| crystal | space group | case | theory | result |
|---|---|---|---|---|
| Gd₃SnN | No. 221 | - | HSE06 | density of states within about 0.2 eV of the Fermi level 0.415 states/eV per atom; spin polarisation near the Fermi level 16.80 %; largest spin moment on one atom 7.025 μB |
| Mn₃B₄ | No. 71 | - | PBEsol | longest distance from B to its first shell of neighbours 1.757 Å |
| Ca₃Sc₃Ge₂TaO₁₄ | No. 150 | lattice parameters set to Ca₃Sc₃Si₂TaO₁₄ values | r2SCAN | hole mass (harmonic mean over directions) 1.981 m_e |
| TaV₇ | No. 139 | - | r2SCAN | volume 14 Å³/atom |
| Sb₂Se₃ | No. 164 | - | r2SCAN+D3(BJ) | elastic constant C33 40.64 GPa; elastic constant C44 9.84 GPa; Poisson's ratio (Hill average) 0.286 |
| ZnN6 | C2 | +0.8% biaxial strain in the (010) plane | r2SCAN | volume 14 Å³/atom |
| Fe₂Pt₃Ni₂ | No. 8 | - | PET-OMat-S (machine-learned potential) | shear modulus (Hill average) 75.82 GPa; Young's modulus (Hill average) 187.4 GPa; Poisson's ratio (Hill average) 0.235; longitudinal speed of sound in a polycrystal 3.900 km/s; transverse speed of sound in a polycrystal 2.294 km/s; elastic Debye temperature 318.6 K |
| Pd₂ScTe₃ | No. 164 | - | r2SCAN | volume 25 Å³/atom |
| CdHfF₆ | No. 148 | - | PBEsol | energy of formation -3.3 eV/atom |
| PbAt2 | R-3m | - | r2SCAN+rVV10 | hole mass (harmonic mean over directions) 0.555 m_e |
| Al4N2AsSb | P3m1 | at 15 GPa | r2SCAN | calculated band gap 0.0 eV |
| NaCu₂VS₄ | No. 111 | - | PBEsol | calculated smallest direct gap 1.162 eV |